surface reaction WO<sub>2</sub>(C<sub>2</sub>H<sub>4</sub>)Cl_ads → WO<sub>2</sub>Cl_ads + C<sub>2</sub>H<sub>4</sub>_ads over W(110) / RPBE//rev-vdW-DF2 / activation energy from the adsorbed reactant 0.84 eV
aqueous reaction SiF2(NH2)(N(SiH3)2) + H3PO4 → SiF2(NH2)(OP(O)(OH)2) + SiH3(NHSiH3), undissociated species, c = 1 mol/L, pure H2O as implicit solvent only / ωB97M-V/SMD//B3LYP-D4 (remark: checked against only a few measurements) / reaction free energy at 25 °C -27.3 kJ/mol / electronic energy change of the reaction -20.5 kJ/mol
CoSi2 (Fm-3m), interstitial Cu / LAK + defect scattering theory (remark: not checked against measurements) / Δρ<sub>0</sub>/c in the dilute limit 8.25 μΩ cm per at.%
the gas-phase dissociative ionization e⁻ + SiHBr2 → SiHBr + Br⁺ + 2 e⁻ / B2GP-PLYP-D3(BJ)//ωB97X-D3(BJ) (remark: not checked against measurements) / thermochemical onset at 0 K 14.35 eV
an O vacancy in amorphous In-Ga-Zn oxide (In:Ga:Zn = 1:3:2), mean over 4 sites with 3 Ga around the O site / DFT-HSE06 (remark: a learned potential made the glass; not checked against measurements; the RPA puts such levels lower in energy) / E<sub>c</sub> − ε(0/2+) -0.13 eV / E<sub>C</sub> − ε(+2/0) after any downhill hop in each charge state -0.10 eV
CH3 adsorbed on Mo(110) precovered with 7.1 CH3 per nm², 1.12 nm² cell / optB88-vdW//rev-vdW-DF2 (remark: the same calculation in rev-vdW-DF2 missed its lab check on clean surfaces) / adsorption energy E<sub>ads</sub> (negative = bound) -1.83 eV / ΔΔE_ads vs. clean surface (positive = weaker binding) 0.74 eV
the aqueous equilibrium [Ag(H2O)5]⁺ + C2O4²⁻ ⇌ [Ag(C2O4)(H2O)2]⁻ + 3 H2O, ligand, in any protonation state: oxalate / PBE0-D3(BJ)/SMD//B3LYP-D4 with no outer waters (remark: the same calculation in ωB97M-V/SMD missed its lab check; the method's mean absolute error on like measurements is 8.8 log units; a structure keeps a stray imaginary mode) / log10 of the complex formation constant at 25 °C 7.4
Si–H bond-breaking reaction of SiGe with HF in aqueous media (cluster model: Si(GeH<sub>3</sub>)<sub>3</sub>–H), 3 additional explicit water molecules, 1 M etchant, associative mechanism / ωB97M-V/SMD//B3LYP-D4 (remark: this method missed its lab check) / Gibbs free energy of the reactant complex relative to the separated reactants at 25 °C 28.4 kJ/mol / Gibbs energy of the addition intermediate at 25 °C measured from the isolated reactants 85.4 kJ/mol / Gibbs energy change from the separated reactants to transition state 2 (Si–H bond scission accompanied by hydrogen transfer) at 25 °C 87.1 kJ/mol / product-complex free energy at 25 °C, referenced to the free reactants -30.1 kJ/mol
baddeleyite (ZrO<sub>2</sub>), H–O defect pair (H<sub>i</sub>–O<sub>i</sub>), charge 0, spin 1/2, about C1 symmetry, nucleus: Zr with 8 O at 2.10 to 2.40 Å, 2.21 Å from the atom with the most spin / DD-PBE0 on HSE06 geometries (remark: this charge is never the stable one; the isotropic part lacks core polarization) / ⁹¹Zr anisotropic hyperfine coupling constant b (A∥ = a + 2b) 0.52 MHz
polar orthorhombic HfO<sub>2</sub> (space group 29) with cation-site Ca at 6.25% and compensating O vacancies on 3.12% of the O sublattice, (001) film, ε<sub>xx</sub> = ε<sub>yy</sub> = +2%, single SQS cell (Hf<sub>30</sub>Ca<sub>2</sub>O<sub>62</sub>) / DFT-PBEsol (remark: not checked against measurements) / mean static dielectric constant at fixed strain 24.5 / ε<sub>zz</sub>^S (static, z along the film normal) 25.2 / mean electronic dielectric constant 4.98 / low-frequency dielectric constant along [100], the long axis, at constant strain 21.5 / strain-clamped static dielectric constant ε<sub>bb</sub> 26.7 / static dielectric tensor component ε<sub>33</sub> at fixed strain, with 3 along the polar axis c 25.2
beta-Si3N4 (P63/m), Mg on Si's site next to a vacancy of N, charge +1, Cs symmetry, local vibrational mode: the highest of 2, mostly of atoms other than the defect's Mg / DFT-r2SCAN / fractional contribution to the mode's kinetic energy from the larger contributor of 2 nitrogen atoms 1.91 Å from the defect's magnesium 0.38 / fractional contribution to the mode's kinetic energy from the smaller contributor of 2 nitrogen atoms 1.91 Å from the defect's magnesium 0.34
amorphous Ga-Zn oxide (Ga:Zn = 1:5), O atom (bonded to 4 Zn; 3.48 Å from the defect) at an O vacancy (charge +2; the missing O was bonded to 4 Zn; nearest metals Zn at 2.3 Å, Zn at 2.7 Å, Zn at 2.8 Å, Zn at 3.4 Å and Zn at 3.7 Å) / DFT-r2SCAN (remark: such values missed their lab check; a learned potential made the glass) / electric quadrupole coupling constant C_Q of the O-17 nucleus 2.10 MHz / electric field gradient asymmetry parameter 0.65
Si–N bond-breaking step in wet etching of silicon nitride by aqueous HF (Si(NH<sub>2</sub>)-NH at one corner of a Si<sub>4</sub>(NH)<sub>6</sub> cage cluster, H at the others), reactants plus 3 explicit H2O, etchant conc. 1 M, direct non-adduct route / ωB97M-V/C-PCM//B3LYP-D4 (remark: this method missed its lab check; the change with temperature is unreliable; ωB97M-V's Si-N barriers are far below those from measured etch rates) / lg(k/s⁻¹) per bond from Eyring theory at 80 °C and c(etchant) = 1 mol/L 7.2
Pca2_1 HfO<sub>2</sub> (101) slab in vacuum (6 cation layers), polar axis along c, 1×2 supercell, 1 O²⁻ transferred from the negative to the positive surface per 73 Å² / r²SCAN+rVV10 (remark: not checked against measurements; the k-mesh can miss a band edge) / electron affinity of the P+ face measured from the bulk E<sub>C</sub> 2.10 eV / χ (bulk CBM, P⁻ surface) 1.83 eV
CuAu-I GaAlAs<sub>2</sub>, C interstitial, ordered alloy / DFT-HSE06 / shortest C–As bond length, q = +1 1.79 angstrom / shortest C–As bond length, q = 0 1.85 angstrom / shortest C–As bond length, q = -1 1.95 angstrom / shortest C–Ga bond length, q = -2 1.95 angstrom
dissociation of SiBr<sub>2</sub>N(CH<sub>3</sub>)<sub>2</sub>* into SiBrN(CH<sub>3</sub>)<sub>2</sub>* and Br* on Si-terminated hexagonal MoSi<sub>2</sub>(10-11) / rev-vdW-DF2 (remark: this method missed its lab check) / activation energy from the adsorbed reactant 0.15 eV
reaction Al(Cp)* → Al* + (Cp)* on Al-terminated γ-TiAl(110) / harmonic transition-state theory on rev-vdW-DF2 (remark: this method missed its lab check on barriers) / decadic logarithm of the forward rate coefficient in s⁻¹ at 200 °C 2.2 / decadic logarithm of the forward rate coefficient in s⁻¹ at 300 °C 4.1 / decadic logarithm of the forward rate coefficient in s⁻¹ at 400 °C 5.4 / log10 k<sub>b</sub> (s⁻¹ per site, unit coverages) at 300 °C 11.0 / base-10 logarithm of the reactive sticking coefficient at 300 °C 0.0
gas-phase dissociation MgCp2⁺ → MgCp⁺ + Cp / ωB97M-V//ωB97X-D3(BJ) (remark: not checked against measurements) / D(0 K) 1.97 eV
interstitial O in amorphous In-Ga-Zn oxide (In:Ga:Zn = 5:1:6), at a site where it rests at charge 0 as a peroxide ion, with O bonded to Ga at 1.88 Å, In at 2.37 Å, and O bonded to Zn at 2.01 Å, Zn at 2.12 Å, In at 2.36 Å, Fermi level at the conduction band minimum, against ½O2 / DD-PBE0 (remark: a learned potential made the glass; not checked against measurements, and a related check on crystals missed; one site in one model) / charged-state formation energy (q = 0) 1.40 eV
amorphous TiO<sub>2</sub> with 4.1 OH/nm², reaction O-H* + HfCp(NMe2)3 → O-Hf(C5H5)(NMe2)2* + HNMe2 (HfCp(NMe2)3 = (cyclopentadienyl)tris(dimethylamido)hafnium), supercell area 1.46 nm², p<sub>gas</sub> = 10 Pa / transition-state theory on rev-vdW-DF2//r²SCAN+rVV10 (remark: this method missed its lab check on sticking probabilities; an upper limit; no saddle was found; one patch of a glass that a learned potential made) / log10 of the reaction probability per surface collision at 250 °C 0.0
Ruddlesden–Popper Sr<sub>3</sub>Zr<sub>2</sub>O<sub>7</sub> (No. 36) / r²SCAN+rVV10 with PBEsol's Born charges and ε∞ (remark: not checked against measurements) / static dielectric constant ε<sub>0</sub> (at 0 K) 26.7
isolated Li⁰–B⁰ atom pair, lowest-energy state found, classical scattering from the repulsive branch, as a function of c.m. collision energy / scalar-relativistic ωB97M-V (remark: not checked against measurements) / diffusion cross section at 100 eV 0.727 Å² / diffusion cross section at 300 eV 0.302 Å² / diffusion cross section at 1000 eV 0.0865 Å² / diffusion cross section at 3000 eV 0.0208 Å²
gaseous BH3(PH3), name: trihydrido(phosphine)boron / CCSD(T)//ωB97X-D3(BJ) (remark: not checked against measurements; the ion is at best metastable; a dipole-bound anion wouldn't show in this basis) / AEA (anion consists of loosely bound fragments) -0.26 eV
H-terminated Ge(001)-(2×1), band of the scissor of GeH2 bonded to two Ge (2 modes per cell) at the reacting site before the step H* + H* → H2(g) (with both atoms from the first of two neighbouring top atoms that aren't dimerised (GeH-H and GeH-H); each site atom also has an outer H), 2.6 nm² supercell / DFT-PBEsol (remark: not checked against measurements) / absolute IR intensity A per cell (E-field perpendicular to the surface) 17 km/mol